Computed values

[r2SCAN+SOC] SrSnS3 in Cmcm: formation enthalpy = -1.26 eV/atom
[SCAN+rVV10] cubic Pd3In in Fm-3m, on the lattice of Pd3Al: DOS within ~0.2 eV of E_F = 0.344 states/eV per atom, ⟨v_F⟩ = 7.660 10⁵ m/s